First-principles data

monoclinic Ge2NiRu (P21, No. 4), biaxially strained by +1.5% in the (010) plane / GGA-PBE / total energy per atom referenced to zero strain: 4.018 meV per atom / avg. in-plane stress (+ = tension): 3.156 GPa
rhombohedral ordered Na0.5Li0.5BiO3 (R3, No. 146), lattice parameters set to NaLiNb2O6 values / LDA / calculated lowest direct bandgap: 0.923 eV
wurtzite Si0.5Ge0.5 (P63mc, No. 186) / LDA / mean atomic volume: 21 Å^3/atom
cubic BaTiO3 (Pm-3m) / HSE06 / calculated bandgap energy: 3.2 eV; vs observed: band gap = 3.41 eV (thermal gap from high-temperature equilibrium conductivity (above 600 C), conductivity minimum vs PO2)
tetragonal ordered Na0.8Li0.2F (I4/mmm, No. 139) / GGA-PBEsol (remark: doubtful) / hole effective mass mh* harmonically averaged over directions: 4.114 mₑ
Fe3PtNi2 (C2/m) / WC / N(E) within ~0.2 eV of EF: 0.620 states/eV per atom / spin polarization near EF: -45.24 % / max. atomic spin moment ms: 2.752 μB
orthorhombic ordered Hf0.5Zr0.5O2 (Pmmn, No. 59), under +2.25% shear between [100] and [001] / PET-MAD-S 1.6 (machine-learned potential) / total energy per atom referenced to zero strain: 0.449 meV per atom / shear stress component: 0.500 GPa
hexagonal Ag2AuIn (P-6m2, No. 187) / PBEsol+D3(BJ) (remark: doubtful) / average electron speed at the Fermi level: 11.03 10⁵ m/s
alpha-tin monoxide / LDA / N(E) within ~0.2 eV of EF: 0.054 states/eV per atom
trigonal ClSbTa (P3m1, No. 156) / vdW-DF-cx / N(E) within ~0.2 eV of EF: 0.429 states/eV per atom / average electron speed at the Fermi level: 5.291 10⁵ m/s
orthorhombic ordered Si0.5Ge0.5C7 (Imm2, No. 44) / GGA-PBE / mean atomic volume: 7 Å^3/atom
orthorhombic ordered W0.5Mo0.5 (Cmme, No. 67) / r²SCAN / mean atomic volume: 16 Å^3/atom
B2 FeTi / WC (remark: doubtful) / N(E) within ~0.2 eV of EF: 0.290 states/eV per atom
rhombohedral HfO6SiZn2 (R3, No. 146) / PBE+U / CBM effective mass: 0.37 mₑ
Zr3O (R-3c), +1% uniaxial strain along [0001] / GGA-PBE (remark: doubtful) / N(E) within ~0.2 eV of EF: 0.442 states/eV per atom
trigonal PdReSe4 (P3m1, No. 156), P = 0.5 GPa / rev-vdW-DF2 / net magnetic moment μ: 0.2 μB/atom